With hybrid DFT (HSE06), we obtain for neutral antisite zirconium on the lead sublattice in ZrAl2PbO6 (space group R3) (70-atom supercell) a calculated widest gap near the Fermi level of 3.570 eV, a calculated gap between filled and empty levels of 0.362 eV, a net spin moment of the cell of 2 μB and a largest spin moment on one atom of 0.597 μB.